First-principles data

Formula & Space group & System & Method & Remark & Result \\
\hline
m-HfO$_2$ & - & hydrogen–zirconium defect pair (H$_{i}$–Zr$_{Hf}$), N↑ − N↓ equivalent to 1 μB at q = 0 and 0 μB at q = -1, higher-lying local minimum at q = -1 & HISS & one charge is never the lowest (negative U); a lower electronic state was found; the host also self-traps holes; such values missed their lab check & vertical emission energy for recombination of a valence band hole with the defect in charge state -1 5.46 eV \\
Si & - & substitutional platinum atom (PtSi), N↑ − N↓ equivalent to 0 μB at q = 0 and 1 μB at q = -1 & DD-r2SCAN & the spin is unsure; such values missed their lab check & photon energy of vertical emission on electron capture at charge 0, if radiative 0.15 eV; vertical optical transition energy for electron ionization at q = -1 0.42 eV; vertical emission energy for recombination of a valence band hole with the defect in charge state -1 0.73 eV; vertical photoionization energy for hole emission from charge state 0 1.00 eV \\
4H-SiC & P63mc & O on C's site next to a vacancy of Si, on the hexagonal site of C and the quasi-cubic site of Si, net spin 2 μB at charge 0 and 1 μB at charge -1 & DD-r2SCAN & such values missed their lab check & photon energy of vertical emission on electron capture at charge 0, if radiative 1.02 eV; vertical optical transition energy for electron ionization at q = -1 1.72 eV; vertical emission energy for recombination of a valence band hole with the defect in charge state -1 1.78 eV; vertical photoionization energy for hole emission from charge state 0 2.48 eV \\
β-Si$_3$N$_4$ & - & iridium substituting for silicon (IrSi), N↑ − N↓ equivalent to 0 μB at q = -3 and 1 μB at q = -4 & DD-r2SCAN & a lower electronic state was found; an unsure charge correction; such values missed their lab check & photon energy of vertical emission on electron capture at charge -3, if radiative 0.79 eV; vertical optical transition energy for electron ionization at q = -4 3.25 eV; vertical emission energy for recombination of a valence band hole with the defect in charge state -4 3.70 eV; vertical photoionization energy for hole emission from charge state -3 6.16 eV \\
GaN & - & cobalt substituting for gallium (CoGa), N↑ − N↓ equivalent to 4 μB at q = 0 and 3 μB at q = -1 & HISS & such values missed their lab check & photon energy of vertical emission on electron capture at charge 0, if radiative 1.98 eV; vertical optical transition energy for electron ionization at q = -1 3.13 eV; vertical emission energy for recombination of a valence band hole with the defect in charge state -1 0.93 eV; vertical photoionization energy for hole emission from charge state 0 2.08 eV \\
β-Ga$_2$O$_3$ & - & tungsten substituting for gallium (WGa), Ga site type: 6 × O at mean 2.00 Å, spin polarization 0 μB at q = +3 and 1 μB at q = +2 & DD-r2SCAN & such values missed their lab check & photon energy of vertical emission on electron capture at charge +3, if radiative 1.84 eV; vertical optical transition energy for electron ionization at q = +2 4.24 eV \\